DFT results

Task: estimate the r2SCAN result for a Zn atom (bonded to 4 O; 3.07 Å from the defect) at interstitial H (charge +1; as a hydroxyl; nearest metals Ga at 2.3 Å, Ga at 2.5 Å, Zn at 2.6 Å, Ga at 2.6 Å and Zn at 3.1 Å) in amorphous Ga-Zn oxide (Ga:Zn = 5:1) (remark: not checked against measurements; a learned potential made the glass; without the cell's charged background, about 0.2 eV higher per unit of positive charge; with the core hole its sign may differ).
Answer: initial-state Zn 1s binding energy relative to the average for zinc in the defect-free film -0.19 eV and ΔEB(Zn 1s, initial state) with respect to the same site in the defect-free cell 0.15 eV

Task: estimate the r2SCAN result for a Zn atom (bonded to 4 O; to 5 O without the defect; 3.76 Å from the defect) at an O vacancy holding one H (charge -1; as H on metal; the missing O was bonded to 1 Ga and 3 Zn; nearest metals Zn at 1.3 Å, Ga at 1.7 Å, Zn at 2.0 Å, Zn at 2.1 Å and Zn at 3.2 Å) in a-GaZnO (Ga:Zn = 1:2) (remark: not checked against measurements; a learned potential made the glass; it may ionize in a larger cell; metals trap two of the electrons, and in HSE06 such forms are almost never as stable as charge +1; without the cell's charged background, about 0.2 eV higher per unit of positive charge; with the core hole its sign may differ).
Answer: initial-state Zn 1s binding energy relative to the average for zinc in the defect-free film -0.03 eV and ΔEB(Zn 1s, initial state) with respect to the same site in the defect-free cell -0.03 eV

Task: estimate the r2SCAN result for a Zn atom (bonded to 4 O; 3.33 Å from the defect) at an O vacancy with one H 2.0 Å away (charge -1; as H on metal; the missing O was bonded to 3 In and 1 Zn; the metals nearest to the vacant site are Zn at 1.5 Å, In at 2.0 Å, In at 2.3 Å, In at 2.8 Å and In at 3.0 Å) in amorphous In-Zn oxide (In:Zn = 1:1) (remark: not checked against measurements; a learned potential made the glass; it may ionize in a larger cell; metals trap two of the electrons, and in HSE06 such forms are almost never as stable as charge +1; without the cell's charged background, about 0.2 eV higher per unit of positive charge; with the core hole its sign may differ).
Answer: initial-state Zn 1s binding energy relative to the average for zinc in the defect-free film 0.16 eV and ΔEB(Zn 1s, initial state) with respect to the same site in the defect-free cell -0.05 eV

Q: What does r2SCAN give for a Zn atom (bonded to 4 O; 3.70 Å from the defect) at interstitial H (charge +1; as a hydroxyl; nearest metals Zn at 2.5 Å, Zn at 2.5 Å, Zn at 2.6 Å, Ga at 3.1 Å and In at 3.6 Å) in amorphous In-Ga-Zn oxide (In:Ga:Zn = 1:3:6) (remark: not checked against measurements; a learned potential made the glass; includes a lasting rearrangement of the glass; without the cell's charged background, about 0.2 eV higher per unit of positive charge; with the core hole its sign may differ)?
A: The initial-state Zn 1s binding energy relative to the average for zinc in the defect-free film is 0.01 eV and the ΔEB(Zn 1s, initial state) with respect to the same site in the defect-free cell is 0.08 eV.